Calculations on O_Sb substitutional defect at a 30° Shockley partial with Ga core in GaSb (F-43m) (Burgers vector 1/6⟨112⟩, line along ⟨110⟩, glide plane (111), core structure: glide set, with its core atoms paired along the line, one defect per 17.3 Å of line) with r2SCAN meta-GGA yield a d_NN(O), bulk, q = -1 of 1.96 Å and a Löwdin partial charge of O in the bulk for the -1 charge state of -0.68 e.
Calculations on Sb-site O in the core of the 90° Sb-core Shockley partial in AlSb (F-43m) (Burgers vector 1/6⟨112⟩, line along ⟨110⟩, glide plane (111), core structure: glide set, with the double-period reconstruction, one defect per 17.5 Å of line) with r2SCAN meta-GGA yield a nearest-neighbor distance of O at the dislocation core, charge state -1 of 1.86 Å, a net atomic charge of O at the dislocation core from Löwdin population analysis, charge state -1 of -0.82 e, a distance of the lowest-energy site from the dislocation core centre, charge state -1 of 1.0 Å and a ΔV/V (Voronoi) of its most favorable site in the clean core (q = -1) of 4.7 %.